Computed values

| crystal | space group | case | functional | remark | result | experiment |
|---|---|---|---|---|---|---|
| Ti15Sr4Ba12GeO48 | Cm, #8 | - | r²SCANh | - | enthalpy of formation -3.37 eV per atom | - |
| Bi2O6S | C2/c, #15 | point defect F_O | the study of a defect in HSE06 (with r²SCAN's lattice and size correction) | - | HSE06 acceptor ionisation energy of the defect, measured from the top of the valence band 2.24 eV; deepest defect transition level measured from the nearer of the VBM and CBM (HSE06) 1.82 eV; dopant donor level below the CBM (HSE06) 1.82 eV | - |
| W12VSc11O48 | P2/m, #10 | - | r²SCAN+U | - | bulk modulus K 219 GPa | - |
| YAlSi | Cmcm | (130) surface | r²SCAN | - | E_surf 1.10 J/m² | - |
| CaAg24Mg7F48 | P-1 | - | r²SCAN | - | calculated energy gap 0.24 eV | - |
| TiCoSi | P-62m | (11-21) surface | r²SCAN | - | hydrogen adsorption energy calculated with the r²SCAN functional -1.03 eV; nitrogen adsorption energy calculated with the r²SCAN functional -1.81 eV; E_ads(H) − E_ads(N) (r2SCAN) 0.78 eV | - |
| liberite (BeLi2SiO4) | - | - | evGW0 from r²SCAN | - | minimum vertical QP gap in eigenvalue-only self-consistent GW with fixed W (evGW0) 10.45 eV | - |
| double perovskite IrSm2LiO6 | - | - | r²SCAN | - | G 60 GPa; E-modulus 157 GPa | - |
| Mn2LaGe2 | I4/mmm, #139 | (001)-oriented surface, slab: large | RPBE | - | E_ads(N) from RPBE -0.43 eV | - |
| BaNd2CuO5 | P4/mbm | - | r²SCAN | - | G 66 GPa; E-modulus 170 GPa | - |
| Li2SiF6 | P321, #150 | - | r²SCAN+rVV10 | - | D_calc 3.05 g/cm3; energy relative to competing phases -89 meV per atom; E_coh 4.91 eV per atom | density = 2.8 g/cm³ (hexagonal) |
| Ti4In2C | Pnnm | (010) surface | the study of adsorption in HSE06+D4 (starting from r²SCAN's structures) | - | energy of adsorption of hydrogen from D4-corrected HSE06 -0.92 eV | - |
| Ti4ScN5 | Immm, #71 | (010)-oriented surface | RPBE | on (010), O next to Sc, H to N and Sc | activation barrier Ea for H2O(ads) dissociation calculated with the RPBE functional 0.27 eV; RPBE transition-state energy for H2O dissociation -0.05 eV | - |
| NbTiPSe | R3m, #160 | spin polarisation off | r²SCAN | - | D_calc 6.00 g/cm3; E_coh 5.24 eV per atom; Fermi-level density of states 0.612 per eV per atom | - |
| AlHf2Ge3 | Amm2, #38 | - | r²SCAN | - | net spin moment 0.00 μ_B/atom | - |
| Rh2Ca13 | P-1, #2 | - | r²SCAN+rVV10 | - | enthalpy of formation -0.15 eV per atom | - |
| CaSn4Te5 | I4/mmm | - | G₀W₀@r²SCAN | - | quasi-particle gap from single-shot GW 0.56 eV | - |
| ZnRe4Ti5 | R-3m, #166 | - | r²SCAN | - | G 74 GPa; E-modulus 197 GPa | - |
| BiYCaSe4 | Pnma, #62 | - | r²SCAN+rVV10 | - | D_calc 5.68 g/cm3; energy relative to competing phases 21 meV per atom; E_coh 4.43 eV per atom | - |
| Al3Hf3C5 | P63/mmc, #194 | - | GGA-PBEsol | - | bulk modulus K 211 GPa | - |
| NbGdO4 | C2/c, #15 | (010)-oriented surface | r²SCAN+rVV10 | - | ionization energy 7.65 eV | - |
| Sr2Al2O5 | Ima2 | N on O's site | r²SCAN+rVV10, against HSE06's band edges | - | distance of the deepest charge transition level from the closer band edge 1.97 eV; acceptor ionization energy ΔEA from the valence band edge 1.97 eV; acceptor-related emission peak energy 1.31 eV | - |
| Sr3Sc4O9 | R3 | - | GGA-PBEsol | - | bulk modulus K 132 GPa | - |
| Cd3AuCa4 | P4/mmm, #123 | - | r²SCAN | - | D_calc 5.42 g/cm3; energy relative to competing phases 16 meV per atom; E_coh 2.35 eV per atom; Fermi-level density of states 0.62 per eV per atom | - |